Computed values

Ge5Te2 (P-4m2) | rev-vdW-DF2 | calculated density 5.32 g/cc | formation energy with respect to competing phases 95 meV per atom | DOS at the Fermi level 0.26 per eV per atom